Simulation summary

crystal  case  functional  remark  result
adsorbate-free Si(001)-(2×1)  reaction C2H4(g) → C2H4* (addition to dangling bonds; one C atom bonds to each site) at neighbouring atoms of two dimers in one row (bare Ge and bare Ge), surface cell area 2.36 nm²  rev-vdW-DF2//r2SCAN+rVV10  r2SCAN+rVV10 missed its lab check on barriers; a state with two lone dangling bonds may have a lower, spin-polarized form  barrier height referenced to the adsorbed state 0.21 eV; energy of the transition state above the separated reactants -0.38 eV; energy barrier of the reverse step 0.55 eV
Si0.75Ge0.25 (001) 2x1, clean, fully strained to Si, in-plane strain −1.0%  reaction AsH3(g) → AsH2* + H* (dissociative adsorption) at the two atoms of one dimer (bare Si and bare Si), surface cell area 2.36 nm²  HSE06-D3(BJ)//r2SCAN+rVV10  r2SCAN+rVV10 missed its lab check on barriers; one random arrangement of the alloy  barrier height referenced to the adsorbed state 0.71 eV; energy of the transition state above the separated reactants -0.48 eV; energy barrier of the reverse step 2.04 eV
clean m-HfO2(-111)  ligand transfer O* + PCl3 → O-PCl2* + Cl*, which hands Cl to a top Hf atom (originally bonded to 6 O), surface unit cell of 1.31 nm²  ωB97M-V//r2SCAN+rVV10  not checked against measurements; the ligand ends on another atom  E(TS) − E(adsorbed state) 0.05 eV; ΔETS (relative to the separated reactants) -1.06 eV; Eb,rev 2.01 eV; effective barrier, defined as the largest rise from any state to a later state 0.05 eV
clean W(110) surface  reaction C7H5O* + H2O → benzaldehyde + OH* at a full inhibitor layer of benzaldehyde (bound by benzaldehyde → C7H5O* + ½ H2; 2.0 per nm²), 1.48 nm² surface unit cell  r2SCAN+rVV10  this method missed its lab check on layers' densities and losses; includes a rearrangement of the surface  surface reaction barrier starting from the adsorbed state 0.50 eV
Si(111) with one H bonded to every outermost Si atom  etch step (*Si)2SiF2 + HCl(g) → (*Si)SiClF2 + *SiH (HCl breaking the Si-Si back bond; once the site has reacted with 1 HF), surface unit cell of 1.15 nm²  ωB97M-V//r2SCAN+rVV10 with a CCSD(T) cluster correction  r2SCAN+rVV10 missed its lab check on barriers  E(TS) − E(adsorbed state) 1.80 eV; ΔETS (relative to the separated reactants) 1.61 eV; Eb,rev 2.33 eV
a-Si3N4 with 4.3 NH2/nm² and 4.3 NH/nm²  reaction NH2* + HCOOH → O2CH* + NH3, 1.16 nm² surface unit cell  optB88-vdW//r2SCAN+rVV10  r2SCAN+rVV10 missed its lab check on barriers; its edge-sharing tetrahedra may be unusually reactive; one patch of a glass that a learned potential made; the slab has a lower form  surface reaction barrier starting from the adsorbed state 0.86 eV; saddle-point energy relative to the isolated reactants -0.16 eV
bare (100) face of TiN  reaction Ru(tmm)(CO)3 → Ru(tmm)(CO)2* + CO* (Ru(tmm)(CO)3 = tricarbonyl(trimethylenemethane)ruthenium), 1.16 nm² surface unit cell  r2SCAN+rVV10  this method missed its lab check on barriers  surface reaction barrier starting from the adsorbed state 0.76 eV; saddle-point energy relative to the isolated reactants -0.77 eV
p(2×2) buckled-dimer reconstruction of clean Ge(100)  etch step CH2F2(g) → CH2F (on 1 Ge) + F (on 1 Ge) (CH2F2 breaking its C-F bond), 1.28 nm² supercell  RPBE//r2SCAN+rVV10  not checked against measurements  E_act (adsorbed reactants → TS) 0.82 eV; ΔETS vs. isolated reactants 1.00 eV; Ea (reverse) 2.02 eV; overall Ea (max. rise from any state to a later state) 1.00 eV
non-crystalline Al2O3 with 7.2 surface OH groups per square nanometer  reaction C2H5O* + H2O → EtOH + OH* at a full inhibitor layer of ethanol (bound by EtOH + OH* → C2H5O* + H2O; 5.4 per nm²), 1.11 nm² surface unit cell  r2SCAN+rVV10  this method missed its lab check on layers' densities and losses; one patch of a glass that a learned potential made; the reference surface relaxed to a lower form; the slab has a lower form  surface reaction barrier starting from the adsorbed state 0.81 eV; saddle-point energy relative to the isolated reactants -0.05 eV; ΔE, separated reactants → adsorbed products -0.20 eV; reaction energy to the fully separated products, referenced to the separated reactants 0.17 eV; desorption energy of the gaseous by-product 0.37 eV
(110) facet of ZnF2  ligand transfer F* + TiCl4 → Cl* + TiFCl3, which hands Cl to a top Zn atom (originally bonded to 5 F), surface unit cell of 1.65 nm²  r2SCAN+rVV10  this method missed its lab check on barriers; a lower path may exist; the saddle may be that of another motion  ETS − E_intermediate 1.25 eV; ΔETS (relative to the separated reactants) -0.99 eV; reverse barrier height referenced to an intermediate 1.04 eV; overall barrier including desorption (largest rise from any state to a later one) 1.82 eV
α-cristobalite SiO2(101) with 4.9 single silanols per nm²  reaction O-SiMe2(NMe2)* + H2O → O-SiMe2(OH)* + HNMe2 (co-reactant's ligand exchange; following O-H* + SiMe2(NMe2)2 → O-SiMe2(NMe2)* + HNMe2; the grafted Si is bonded to one O of the surface), 1.63 nm² cell  r2SCAN+rVV10  this method missed its lab check on barriers; a higher saddle may lie on the way  barrier height referenced to the adsorbed state 0.89 eV; energy of the transition state above the separated reactants 0.14 eV; reverse reaction barrier relative to the adsorbed product state 0.60 eV
Cu(100) with 5.9×10¹⁴ Cl/cm² on its terrace  etch step *CuCl + *Cl → CuCl2(g) (the Cu is an adatom, and takes Cl from the terrace), surface unit cell of 1.01 nm²  RPBE//r2SCAN+rVV10  not checked against measurements  activation energy 0.00 eV; activation energy of the reverse reaction, measured from the adsorbed products 0.43 eV
amorphous Ta2O5 with 4.7 OH per nm²  reaction O-[C3H9Si]* + Ru(EtCp)2 → O-Ru(EtCp)* + [C3H9Si]EtCp (Ru(EtCp)2 = bis(ethylcyclopentadienyl)ruthenium) at a full inhibitor layer of (dimethylamino)trimethylsilane (bound by SiMe3(NMe2) + H* → SiC3H9* + C2H7N; 3.9 per nm²), less one molecule per cell,, 1.27 nm² cell  r2SCAN+rVV10  not checked against measurements; a higher saddle may lie on the way; crowded by its periodic images; from a constrained structure, not a true saddle; one patch of a glass that a learned potential made; the slab has a lower form  surface reaction barrier starting from the adsorbed state 3.07 eV
fully H-covered 4H-SiC(0001) with one adatom on each top Si site  reaction Si-H* + MoOCl4 → Si-(MoOCl4·H)*, 0.98 nm² surface unit cell  HSE06-D3(BJ)//r2SCAN+rVV10  r2SCAN+rVV10 missed its lab check on barriers; an electron probably moves on adsorption; on the hexagonally stacked one of this polytype's two terraces  surface reaction barrier starting from the adsorbed state 1.52 eV
hydrogenated silicon nitride glass (SiN:H, H atomic fraction 20%) represented by Si44N62H26  reaction Si-N + H2 → Si-H + H-N of one molecule with one Si-N bond, at the bond with the lowest TS energy found  r2SCAN on r2SCAN+rVV10 geometries  barely checked against measurements; the glass is a bond-switching model; probably about 0.2 eV too low, to judge by coupled cluster on molecules; the attacked bond doesn't fully break  activation energy relative to the molecule's lowest-energy state next to the bond 1.16 eV
hydrogenated amorphous silicon carbonitride (a-SiCN:H, 39 at.% H, Si36N22C28H54 cell)  reaction Si-H + HBr → Si-Br + H2 of one molecule with one Si-H bond, at the bond with the lowest TS energy found  PBE0-D3(BJ) on r2SCAN+rVV10 geometries  barely checked against measurements; the glass is a bond-switching model; probably about 0.2 eV too low, to judge by coupled cluster on molecules  activation energy relative to the molecule's lowest-energy state next to the bond 0.72 eV